First-principles data

r2SCAN on HSE06 geometries run on monoclinic HfO2 (#14), hydrogen interstitial next to a barium atom occupying a hafnium lattice site (H_{i}–Ba_{Hf}), charge 0, spin 1/2, about C1 symmetry, nucleus: O with 3 Hf at 2.00 to 2.88 Å, 1 O at 2.04 Å and 1 Ba at 2.44 Å, 2.04 Å from the atom with the most spin (remark: this charge is never the stable one) finished: nuclear quadrupole coupling constant of ¹⁷O = -5.91 MHz, net spin within the atom's Voronoi cell = 0.415 electrons
r2SCAN on HSE06 geometries run on monoclinic ZrO2 (#14), yttrium atom occupying a zirconium lattice site next to a nitrogen atom occupying an oxygen lattice site (Y_{Zr}–N_{O}), charge -1, spin 1/2, on the O site with 4 Zr at a mean 2.21 Å, about C1 symmetry, nucleus: O with 2 Zr at 2.01 to 2.10 Å and 1 Y at 2.18 Å, 2.68 Å from the atom with the most spin (remark: this charge is never the stable one) finished: nuclear quadrupole coupling constant of ¹⁷O = -0.89 MHz, net spin within the atom's Voronoi cell = 0.030 electrons